We ran DD-PBE0 on HSE06 geometries on an Ag-on-Mg substitution in magnesia (charge +2, spin 1/2, about D4h symmetry) and found that its net spin on all the Ag atoms is 0.32 electrons, its net spin on all the Mg atoms is 0.00 electrons and its net spin on all the O atoms is 0.69 electrons.
We ran PBEsol on HSE06 geometries on Ag on Si's site in zinc-blende SiGe (space group F-43m) (an ordered alloy, charge +1, spin 1, about Cs symmetry) and found that its net spin on all the Ag atoms is 0.23 electrons, its net spin on all the Ge atoms is 1.14 electrons and its net spin on all the Si atoms is 0.64 electrons.
When an Ag-on-Hf substitution in baddeleyite-type hafnia (charge -2, spin 1/2, about C1 symmetry) is calculated with DD-PBE0 on HSE06 geometries, the net spin on all the Ag atoms is 0.53 electrons, the net spin on all the Hf atoms is 0.01 electrons and the net spin on all the O atoms is 0.46 electrons.
When Ag on Zn's site next to Mg on Zn's site in wurtzite ZnO (space group P63mc) (charge 0, spin 1/2, about C1 symmetry) is calculated with PBEsol on HSE06 geometries, the net spin on all the Ag atoms is 0.33 electrons, the net spin on all the Mg atoms is 0.00 electrons, the net spin on all the O atoms is 0.59 electrons and the net spin on all the Zn atoms is 0.08 electrons.